Simulation summary

Ru monomer at an A step (square microfacet) on Ru(0001), with Mn at every third edge site | GGA-PBEsol (remark: the same calculation in r2SCAN+rVV10 missed its lab check on barriers; the added element's arrangement is assumed) | activation energy for adatom hopping along the foot of the step: 1.413 eV | activation energy for hopping down over the step edge, starting at the upper edge: 0.955 eV | EES (hopping), descent saddle relative to terrace saddle: 0.395 eV | Ea for step descent by exchange (initial state at the upper step edge): 0.389 eV | ESB for descent by exchange (descent transition state relative to terrace transition state): -0.171 eV